## dissociative ionization of gas-phase CF$_3$CF=CH$_2$ by electron impact to give F⁺ + CF$_3$CCH$_2$ + 2e⁻, parent molecule: 2,3,3,3-tetrafluoropropene
ωB97M-V//ωB97X-D3(BJ) results
thermochemical threshold E$_{th}$(0 K): 22.76 eV

## appearance of I⁺ from gaseous TaOI$_2$ under electron impact (co-products: TaOI + 2 e⁻)
B2GP-PLYP-D3(BJ)//ωB97X-D3(BJ) results
remark: not checked against measurements; includes a large, rough spin-orbit shift; a ground state's spin is unsure
thermochemical threshold E$_{th}$(0 K): 14.20 eV